{"compound": "Si", "space_group": "Fd-3m, cubic", "system": "Si-site Fe at a full 60° dislocation, Burgers vector 1/2⟨110⟩, line along ⟨110⟩, glide plane (111), core structure: glide set, with a 5/7 ring and its core atoms paired along the line, one defect per 15.4 Å of line", "method": "DFT-r2SCAN", "remark": "this method missed its lab check", "defect–dislocation binding energy at E_F = E_V + 0.21 eV, positive for attraction [eV]": 1.58, "defect–dislocation binding energy at E_F = E_V + 0.34 eV, positive for attraction [eV]": 1.58}